Calculated properties

r²SCAN+rVV10 run on α-cristobalite SiO2(101) with 4.9 Q3 silanols (single Si-OH) per nm², reaction O-Fe(C5H5)* + H2 → O-FeH* + CpH (co-reactant's ligand exchange; following O-H* + FeCp2 → O-Fe(C5H5)* + CpH; the grafted Fe is bonded to one O and one OH of the surface), 1.63 nm² supercell finished: net Bader charge of the reacting Fe atom at the saddle point = 1.28 e